Computed values

Crystal	Symmetry	Case	Method	Remark	Result
kotulskite (PdTe)	-	-	rev-vdW-DF2	-	mean density of states in a window of roughly ±0.4 eV centred on EF 0.532 states/eV per atom
MgCdCo2Ni2In2	P-4m2, no. 115	superlattice with 1/1 periodicity	PBEsol	-	mean density of states in a window of roughly ±0.4 eV centred on EF 0.730 states/eV per atom; spin polarisation near the Fermi level -11.99 %; maximum atom-resolved spin moment 0.417 Bohr magnetons
Sr2AlInBi4	Pmma, no. 51	superlattice with 2/2 periodicity	LDA	doubtful: the k-mesh, or the interpolation on it, may be too coarse	mean density of states in a window of roughly ±0.4 eV centred on EF 0.461 states/eV per atom
Pt2Ag5Au5	Pmmm, no. 47	superlattice with 1/1 periodicity	LDA	-	mean density of states in a window of roughly ±0.4 eV centred on EF 0.389 states/eV per atom
ordered YSi1.5Ge1.5	Amm2, no. 38	superlattice with 1/1 periodicity	r2SCAN	-	mean density of states in a window of roughly ±0.4 eV centred on EF 0.308 states/eV per atom
TiAu2	I4/mmm, no. 139	-	vdW-DF-cx	-	mean density of states in a window of roughly ±0.4 eV centred on EF 0.703 states/eV per atom; spin polarisation near the Fermi level 20.96 %; maximum atom-resolved spin moment 0.294 Bohr magnetons
ordered NdIn0.5Al0.5	P4/mmm, no. 123	-	HSE06	doubtful: the cell isn't fully relaxed	mean density of states in a window of roughly ±0.4 eV centred on EF 0.535 states/eV per atom; spin polarisation near the Fermi level 16.87 %; maximum atom-resolved spin moment 3.085 Bohr magnetons
CrMoCN	P-3m1	-	PBEsol	-	mean density of states in a window of roughly ±0.4 eV centred on EF 0.399 states/eV per atom
ordered Pd2Te0.5S0.5	P-6m2, no. 187	superlattice with 1/1 periodicity	LDA	-	mean density of states in a window of roughly ±0.4 eV centred on EF 0.542 states/eV per atom
Hf2RuRh	P4/mmm, no. 123	superlattice with 1/1 periodicity	HSE06	-	mean density of states in a window of roughly ±0.4 eV centred on EF 0.434 states/eV per atom
Sc4Au2ZnAl	R-3m, no. 166	-	HSE06	-	mean density of states in a window of roughly ±0.4 eV centred on EF 0.493 states/eV per atom
TaNbZn4Tl2	P4/mmm, no. 123	superlattice with 1/1 periodicity	vdW-DF-cx	-	mean density of states in a window of roughly ±0.4 eV centred on EF 0.312 states/eV per atom